Simulation summary

Crystal, Symmetry, Case, Functional, off-diagonal share of the phonon thermal conductivity at 300 K from r2SCAN Boltzmann transport with one atomic species assigned a different mass [%], "Four-phonon contribution to the total scattering rate of heat-carrying phonons at 300 K with one element's mass modified (BTE, r2SCAN) [%]", "Phonon mean free path at 50% cumulative lattice thermal conductivity at 300 K (BTE, r2SCAN, one element's mass changed) [nm]", r2SCAN phonon thermal conductivity in the a direction at 300 K from Boltzmann transport theory with one element's mass artificially altered [W m⁻¹ K⁻¹], Phonon thermal conductivity along the b axis at T = 300 K from r²SCAN Boltzmann transport calculations with the mass of one atomic species modified [W m⁻¹ K⁻¹], r²SCAN Boltzmann transport lattice thermal conductivity κ_lat along c at 300 K with an artificial mass for one element [W m⁻¹ K⁻¹]
perrierite-type Sr4Ti5Si4O22, C2/m, "temperature: 300, mass of: Sr, mass: 40.0", "Boltzmann equation in r2SCAN, with Sr's mass set to 40", 19.21, 10.6, 23.5, 3.63, 6.39, 4.04
monoclinic Cu2CdSiSeS3, Cm, "temperature: 300, mass of: Cu, mass: 107.9", "Boltzmann equation in r2SCAN, with Cu's mass set to 107.9", 3.01, 15.2, 95.1, 3.45, 3.17, 3.04
orthorhombic Hg2CdTe2S, Cmc21, "temperature: 300, mass of: S, mass: 79.0", "Boltzmann equation in r2SCAN+rVV10, with S's mass set to 79", 21.00, 41.0, 6.5, 0.41, 0.43, 0.53
orthorhombic SrCaMgBi2, Cmc21, "temperature: 300, mass of: Sr, mass: 137.3", "Boltzmann equation in r2SCAN+rVV10, with Sr's mass set to 137.3", 5.76, 15.4, 24.3, 2.15, 1.48, 1.00
trigonal Sr2Bi2S5, P-3m1, "temperature: 300, mass of: S, mass: 79.0", "Boltzmann equation in r2SCAN+rVV10, with S's mass set to 79", 11.48, 9.1, 12.7, 2.58, 2.58, 0.74
KErTe2, R-3m, "temperature: 300, mass of: K, mass: 133.0", "Boltzmann equation in r2SCAN, with K's mass set to 133", 3.24, 12.1, 14.8, 2.34, 2.34, 1.45
hexagonal BaTiSi3O9, P-6c2, "temperature: 300, mass of: Ti, mass: 118.7", "Boltzmann equation in r2SCAN, with Ti's mass set to 118.7", 14.00, 8.0, 14.4, 2.28, 2.28, 3.66
tetragonal BeZnSi2P4, I-4, "temperature: 300, grain: 20, mass of: Zn, mass: 28.1", "Boltzmann equation in r2SCAN, with Zn's mass set to 28.1", 0.13, 5.2, 402.2, 66.00, 66.00, 67.02